Ni4Zr3Ge4 [Immm] by r2SCAN -> cell volume per atom 15 Å³ per atom
Al4N3P [Cmc21], C_N (site 1 of 2), 1 out of 18 by r2SCAN -> net spin magnetisation per cell 1 μ_B, largest local magnetic moment (spin contribution) 0.355 μ_B
In4Pd3Pt [R3], Co_Pd, 1 out of 12 by r2SCAN -> energy of substitution 1.6 eV
AcHO2 [P21], (100) surface plane, slab thickness = 8.5 Å by SevenNet-l3i5 (machine-learned potential) (remark: doubtful) -> surface energy 0.4 J/m²
Bi2RuO6 [C2/m], Ge_Bi (8-fold site), 1 out of 8 by r2SCAN -> energy of substitution -0.5 eV
D024 Pd3Ti by BEEF-vdW -> DOS near EF (about ±0.4 eV) 0.632 states/eV per atom
GaZnZr4 [P4/mcc] by HSE06 -> DOS near EF (about ±0.4 eV) 0.885 states/eV per atom
ordered Mg0.25Cd0.75S0.75Se0.25 [Cm], neutral V_Cd (next to 2 S and 2 Se), cell size N_atoms = 48 by PBEsol+D3 (remark: doubtful: the moment doesn't fit the electron count, so bands are partly filled on this k-mesh) -> net spin magnetisation per cell 0.804 μ_B, largest local magnetic moment (spin contribution) 0.089 μ_B
VCl3 [P-31m], neutral Cl vacancy, 24-atom cell by r2SCAN+D3(BJ) -> mean radial shift ⟨Δr⟩ of the defect's first neighbours (negative if inward) 0.361 angstrom, max. displacement of host atoms 0.367 angstrom
SnGa3Ni4Sr2 [C222], Zn_Ni (site 2 of 3), 1 out of 12 by BLYP (remark: doubtful: it includes the strain energy of another functional's geometry) -> energy of substitution 0.3 eV
Al6NiTi [C2/m], (010) surface plane, slab thickness = 5.9 Å by PBEsol -> mean nearest-neighbour (NN) spacing 2.566 angstrom, height difference between the highest and lowest nuclei in the film 4.482 angstrom, smallest interatomic separation 2.386 angstrom
ordered W1.5Mo0.5Cr [P4/mmm], (110) surface plane, slab thickness = 8.6 Å by LDA (remark: doubtful: it includes the strain energy of another functional's geometry) -> surface energy 3.5 J/m²
TiCsSeS2 [P-1], (100) surface plane, slab thickness = 10.8 Å by GAM (remark: doubtful: it includes the strain energy of another functional's geometry) -> surface energy 0.2 J/m²
InZr4Sc [C2/m], Nb_Sc, 1 out of 6 by LDA (remark: doubtful: it includes the strain energy of another functional's geometry) -> energy of substitution 0.6 eV
CuBaSi [P4/nmm], neutral H_i, cell size N_atoms = 24 by HSEsol -> DOS near EF (about ±0.4 eV) 0.424 states/eV per atom
Al6Au3Sr2 [P-62m], (10-10) surface plane, slab thickness = 20.6 Å by r2SCAN -> mean nearest-neighbour (NN) spacing 2.697 angstrom, height difference between the highest and lowest nuclei in the film 18.37 angstrom, smallest interatomic separation 2.465 angstrom
MgAgSn [F-43m] by PET-MAD-S 1.6 (machine-learned potential) -> polycrystalline longitudinal sound velocity 3.875 km/s, polycrystalline transverse sound velocity 1.960 km/s, Debye temperature from elastic constants 231.1 K
Ti2CuAl4 [R3m] by vdW-DF3-opt1 -> computed band-gap energy 0.0 eV
SnNb4C2S [P-6m2], neutral C_S, cell size N_atoms = 32 by BEEF-vdW -> DOS near EF (about ±0.4 eV) 0.459 states/eV per atom
La2Ti2SiO9 [C2/m] by HSE06 -> computed maximum gap around the Fermi energy 4.244 eV, computed HOMO-LUMO energy gap ΔEHL 4.244 eV
InFeMn7Nb3 [P3m1] by r2SCAN -> cell parameter a 4.744 angstrom, c-axis length 7.950 angstrom
SnMgO2 [Pmm2], freestanding sheet, 2 monolayers by HSE06 (remark: doubtful) -> ionization potential 4.1 eV
ZnCuPt2 [P4/mmm], Li_Cu, 1 out of 8 by HSE06 -> DOS near EF (about ±0.4 eV) 0.282 states/eV per atom
K2UO4 [I4/mmm], (001) surface, 6.6 Å film by r2SCAN+SOC -> electron affinity χ 1.8 eV
AuCoS2 [P2/c] by vdW-DF3-opt1 -> computed band-gap energy 0.0 eV
NiNbGe [I4/mmm], (001) surface plane, slab thickness = 19.3 Å by PBEsol -> surface energy 2.2 J/m²
CrInScF6 [C2], (100) surface plane, slab thickness = 8.7 Å by r2SCAN -> surface energy 0.4 J/m²
Fe3Mn3Ge2 [P-6m2], neutral Mn_Fe, 24-atom host supercell, chemical potentials taken from the elemental phases by r2SCAN -> formation enthalpy -0.2 eV
Gd2S3 [Pnma], (001) surface, 22.6 Å film by HSE12 -> ionization potential 4.9 eV
Ta3Ge2 [P4/mbm], neutral V_Ge, cell size N_atoms = 30 by r2SCAN -> mean radial shift ⟨Δr⟩ of the defect's first neighbours (negative if inward) -0.074 angstrom, max. displacement of host atoms 0.212 angstrom
CdCN2 [R-3m], Ir substituting for Cd, 1 in 8 by PBEsol (remark: doubtful) -> net spin magnetisation per cell 0.133 μ_B, largest local magnetic moment (spin contribution) 0.028 μ_B
Ruddlesden-Popper Sr2TiO4 [I4/mmm], (100) surface, 9.7 Å film by SevenNet-0 (machine-learned potential) -> surface energy 1.0 J/m²